First-principles data

formula; symmetry; system; method; remark; result
trigonal Sn₃Si₁₁C₂; P3m1, No. 156; P at the Si position (P_Si) (site 10 of 11), 9.09% P-doped; HSE06; -; DOS within ~0.4 eV of EF 0.148 states/eV per atom
trigonal KGeO₆I; P312, No. 149; -; PBEsol; -; "Voigt–Reuss–Hill shear modulus 30.49 GPa; E_VRH 78.00 GPa; c11 186.8 GPa; c12 82.20 GPa; c13 18.36 GPa"
monoclinic Cu₂In₂Sb(100); C2/m, No. 12; 12.9 Å thick film; MACE-MPA-0 (machine-learned potential); -; surface energy σ 0.39 J m⁻²
hexagonal IrAl₃; P6₃/mmc, No. 194; In at the Al position (In_Al) (3-fold site), 16.7% In-doped; HSE06; -; DOS within ~0.4 eV of EF 0.191 states/eV per atom
orthorhombic SrLa₇(010); Immm, No. 71; 11.4 Å thick film; PBEsol; -; DOS within ~0.2 eV of EF 1.530 states/eV per atom
rhombohedral Mn₃FeS₆; R3̄, No. 148; -; LDA; -; "DOS within ~0.4 eV of EF 0.868 states/eV per atom; spin polarisation near the Fermi level -39.29 %; maximum atom-resolved spin moment 3.154 μB"
monoclinic Zn₂Sn₂AsSb₃; C2, No. 5; Bi at the Sb position (Bi_Sb) (site 1 of 2), 1/12 substitution; AM05; doubtful: it includes the strain energy of another functional's geometry; substitution energy E_sub 0.27 eV
monoclinic FePd₂Ni; P2/m, No. 10; neutral antisite Ni on the Pd sublattice (Ni_Pd) (next to 4 Fe, 2 Ni and 6 Pd), supercell of 32 atoms; EV93; -; "DOS within ~0.4 eV of EF 0.959 states/eV per atom; spin polarisation near the Fermi level -64.71 %; total magnetic moment per cell 34.56 μB; maximum atom-resolved spin moment 3.102 μB"
rhombohedral KNaPb₂Br₆; R3, No. 146; neutral antisite Na on the Pb sublattice (Na_Pb) (site 1 of 2), supercell of 30 atoms; HSE06; doubtful; "total magnetic moment per cell 0.000 μB; maximum atom-resolved spin moment 0.000 μB"
SrScSb; I4/mmm; neutral Sb vacancy, 30-atom cell; r2SCAN; -; "average outward breathing displacement of the defect's nearest neighbours 0.001 Å; greatest distance moved by any host atom 0.066 Å"
VNi2Ga; P4/mmm; (110) surface, 3.7 Å film; GAM; -; theoretical bandgap energy 0.00 eV
trigonal NaLiSiH₆; P312, No. 149; -; evGW@r2SCAN; -; "theoretical width of the largest electronic gap close to EF 5.746 eV; theoretical electronic gap between occupied and empty levels 5.746 eV"